DFT results

substitutional Si at a lattice site 0.8 Å below the stepped Ru(10-15) surface by BEEF-vdW on rescaled rev-vdW-DF2 geometries (remark: the same calculation in rev-vdW-DF2 missed its lab check on pure metals) => Si-for-Ru substitution energy vs. solid silicon and ruthenium -1.49 eV, energy of segregation from the corresponding site 3.9 Å deep to this site (negative if favorable) -1.03 eV
Hf in place of one Ti atom 4.7 Å below the Si-terminated C54-TiSi2(111) surface, axes a < b < c by RPBE on rescaled rev-vdW-DF2 geometries (remark: the same calculation in rev-vdW-DF2 missed its lab check on pure metals; the clean surface is partly reconstructed) => Hf-for-Ti substitution energy vs. solid hafnium and titanium 0.34 eV
Hf in place of one Rh atom 4.5 Å below the stepped Rh(211) surface by RPBE on rescaled rev-vdW-DF2 geometries (remark: the same calculation in rev-vdW-DF2 missed its lab check on pure metals) => Hf-for-Rh substitution energy vs. solid hafnium and rhodium -2.20 eV
substitutional C at a top-layer Ru site of Al/Ru-terminated RuAl(110), carbon relaxes away from the ideal site by BEEF-vdW on rescaled rev-vdW-DF2 geometries (remark: the same calculation in rev-vdW-DF2 missed its lab check on pure metals) => substitution energy E_subst with CH4 gas minus 2 H2 as the C source and solid Ru as the Ru sink 2.66 eV, energy of segregation from the corresponding site 4.2 Å deep to this site (negative if favorable) -1.60 eV
S replacing one Ni atom at a depth of 3.8 Å in Ni-terminated δ-Ni2Si(100), axis convention b < a < c, S relaxes away from the substitutional site by r2SCAN+rVV10 on rescaled rev-vdW-DF2 geometries (remark: the same calculation in rev-vdW-DF2 missed its lab check on pure metals; the clean slab may be magnetic) => E_f(S_Ni) referenced to H2S(g) − H2(g) and to FM bulk Ni 1.91 eV
single Hf-for-Nb substitution 1.2 Å under the terminating Si plane of NbSi2(10-12) by BEEF-vdW on rescaled rev-vdW-DF2 geometries (remark: the same calculation in rev-vdW-DF2 missed its lab check on pure metals) => Hf-for-Nb substitution energy vs. solid hafnium and niobium 0.00 eV, energy of segregation from the corresponding site 4.1 Å deep to this site (negative if favorable) -0.32 eV
N-doped Ti(0001) (one substitutional dopant, site 2.2 Å below the surface), nitrogen relaxes away from the ideal site by rev-vdW-DF2 (remark: this method missed its lab check on pure metals; magnetic, but relaxed without spin; metastable, as a structure with a displaced host atom lies over 1 eV lower) => ΔE_sub (N from NH3(g) − 3/2 H2(g), Ti to Ti(s)) -0.68 eV, energy of segregation from the corresponding site 4.5 Å deep to this site (negative if favorable) -0.06 eV
N-doped W(110) (one substitutional dopant, site 4.4 Å below the surface), nitrogen relaxes away from the ideal site by rev-vdW-DF2 (remark: this method missed its lab check on pure metals) => ΔE_sub (N from NH3(g) − 3/2 H2(g), W to W(s)) 2.82 eV